a-InGaZnO4 obtained at a quenching rate of 3 K ps⁻¹, O atom (bonded to 1 In, 2 Ga and 1 Zn; 2.99 Å from the defect) at an O vacancy holding one H (charge +1; as H on metal; the missing O was bonded to 3 Ga; nearest metals Ga at 1.6 Å, Ga at 2.1 Å, Ga at 2.7 Å, Ga at 2.8 Å and In at 3.3 Å)
functional: HSE06 on r2SCAN geometries
remark: such values missed their lab check; a learned potential made the glass; includes a lasting rearrangement of the glass
quadrupole coupling C_Q of ¹⁷O: -2.53 MHz